| crystal | functional | Ti-O bond length to the leaving ligand in the reactant [angstrom] | total WMBO to the leaving ligand | relaxed bond force constant k_relaxed for the bond that dissociates [N/m] | atoms-in-molecules (AIM) charge on the leaving ligand in the reactant [e] | non-ZPE-corrected dissociation energy to fragments in their unrelaxed geometries [kJ/mol] |
|---|---|---|---|---|---|---|
| gas-phase reaction TiCp(OH)3 → TiCp(OH)2 + OH | PBE0-D3(BJ) | 1.840 | 0.93 | 315 | -0.61 | 436 |